DFT results

Crystal & Space group & Case & Functional & Remark & Result & measured \\
\hline
Co$_4$MnTa & F$\bar{4}$3m, #216 & - & r²SCAN & the crystal is unstable & exothermicity of reaction with solid S 1.81 eV per S atom & - \\
Fe$_6$Ge$_5$Li & R$\bar{3}$m, #166 & - & r²SCAN & - & density 7.28 g/cm3; ΔE vs. competing phases 0 meV/atom; cohesive energy (E$_{coh}$) 4.18 eV/atom; DOS at the Fermi level 0.41 per eV per atom & Fe6Ge5Li (monoclinic, C2/m): density = 7.16 g/cm³ (directly measured, not X-ray density) \\
Ag$_2$BeS$_4$Sn & I$\bar{4}$, #82 & - & r2SCAN+rVV10 & - & V/N 21 A^3/atom & - \\
Au$_3$LaSr & Cmcm, #63 & - & r²SCAN & - & V/N 27 A^3/atom & - \\
Be$_3$(PO$_4$)$_2$·2H$_2$O & C2/c, #15 & - & r2SCAN+rVV10 & - & net magnetic moment μ 0.0 μ_B/atom & - \\
(11$\bar{2}$2) Pr$_5$Sn$_3$ surface & P6$_3$/mcm, #193 & - & r²SCAN & - & workfunction 3.2 eV & - \\
β′-lithium nickel phosphate & - & - & r2SCAN+U & - & net magnetic moment μ 0.0 μ_B/atom & - \\
PPd$_5$ & C2/m, #12 & - & r²SCAN & - & net magnetic moment μ 0.0 μ_B/atom & - \\
Al$_4$W & Cm, #8 & compare: mixture & RPBE & - & GGA-RPBE atomic volume 16.47 A^3/atom; RPBE enthalpy of formation ΔH$_f$ at 0 K -0.142 eV/atom & - \\
CaFeLaO$_6$Sn & Pc, #7 & - & r2SCAN+rVV10 & - & maximum atomic magnetic moment μ$_{max}$ 3.91 Bohr magnetons; saturation magnetic polarisation J$_s$ 0.00 T; energetic preference for ferromagnetism over the lowest-lying alternative ordering -31 meV per magnetic atom & - \\
Mg$_5$S$_4$Se & I4/mmm, #139 & - & derived from diffusion Monte Carlo on cohesion (with LDA's fixed nodes) and from the RPA on formation and cohesion (on r2SCAN's orbitals) & - & cohesive energy missed by the RPA 0.13 eV/atom & - \\
NH4CaCl3 & Pmc21 & - & r²SCAN & - & elastic shear modulus 13 GPa; modulus of elasticity 35 GPa & - \\
CoPt$_4$ & I4/mmm, #139 & - & r²SCAN & - & V/N 15 A^3/atom & - \\
Ba$_2$NiZn & R3m, #160 & - & PBEsol+DMFT at 600 K with a fixed double counting, paramagnetic & - & band gap of the paramagnetic state from DMFT 0.0 eV; DMFT mass enhancement 1/Z 1.10; linear specific-heat coefficient γ (DMFT, per f.u.) 5.2 mJ/(mol K²); max. local √⟨m_z²⟩ (DMFT) 0.86 Bohr magnetons; largest long-lived local moment along one axis in paramagnetic DMFT 0.00 Bohr magnetons & - \\
H$_6$K$_2$LiMn & Fm$\bar{3}$m, #225 & - & r²SCAN & not an altermagnet & spin polarisation of the current along its most favourable direction 0.00 %; largest altermagnetic splitting between spin-up and spin-down bands 0.00 eV; average AM spin splitting 0.000 eV & - \\
Sb$_5$Y$_6$ & C2/m, #12 & - & r²SCAN & - & V/N 32 A^3/atom & - \\
(10$\bar{1}$0) Mo$_4$N$_3$ surface & P6$_3$/mmc, #194 & - & r²SCAN & - & workfunction 4.9 eV & - \\
(001) CrMgO$_4$V surface & Imma, #74 & - & r²SCAN & may be polar & surface formation energy 1.7 J/m² & - \\
(112) C$_8$KO$_8$Y surface & P4/mcc, #124 & - & r²SCAN & - & surface formation energy 0.5 J/m² & - \\
(11$\bar{2}$2) Sn$_3$Zr$_5$ surface & P6$_3$/mcm, #193 & - & r²SCAN & - & surface formation energy 1.6 J/m² & - \\
(103) Fe$_3$Ir$_2$ surface & I4/mmm, #139 & - & r²SCAN & - & surface formation energy 2.5 J/m² & - \\
Al$_3$Na$_7$O$_8$ & P$\bar{1}$, #2 & - & r2SCAN+rVV10 & - & B$_0$ 69 GPa & - \\
Ba$_2$Cl$_7$Sc & P2$_1$, #4 & - & r2SCAN+rVV10 & - & formation energy -2.8 eV/atom & - \\
P$_3$Sc$_4$Te & P6$_3$/mmc, #194 & - & derived from r2SCAN and from the RPA on the volume (on r2SCAN's orbitals) & - & RPA contraction 1.0 % & - \\
GeMgMn & P4/nmm, #129 & - & r2SCAN+DMFT at 600 K with a fixed double counting, paramagnetic & - & band gap of the paramagnetic state from DMFT 0.0 eV & - \\
Fe$_3$Rh & P4/mmm, #123 & - & PBEsol+DMFT at 600 K with a fixed double counting, paramagnetic & - & band gap of the paramagnetic state from DMFT 0.0 eV; max. local √⟨m_z²⟩ (DMFT) 2.71 Bohr magnetons; largest long-lived local moment along one axis in paramagnetic DMFT 2.43 Bohr magnetons & - \\
Co$_6$Fe & R$\bar{3}$, #148 & - & r²SCAN & - & net magnetic moment μ 1.9 μ_B/atom & - \\
ThNiSi & I41md & - & the RPA on the bulk modulus (on r2SCAN's orbitals) & - & bulk modulus in the random-phase approximation 134 GPa & - \\
AlFeH$_6$K & P312, #149 & - & r²SCAN & - & net magnetic moment μ 0.0 μ_B/atom & - \\
antiperovskite Mn$_3$NPt & - & - & r²SCAN & - & B$_0$ 140 GPa & - \\
GdFeO3-type O$_3$TiY & - & - & r²SCAN & - & formation energy -3.5 eV/atom & - \\
Ti3VO8 & C222 & - & spin-polarised G₀W₀@HSE06 (with r2SCAN+U's spin-orbit coupling added) & - & conduction-band-edge exchange splitting ΔE$_{ex}$ (G₀W₀/HSE06 + SOC) 0.16 eV; G0W0(HSE06) quasiparticle gap including SOC 2.58 eV; HSE06+G0W0+SOC energy of the lowest empty d level relative to the conduction band minimum 0.00 eV & - \\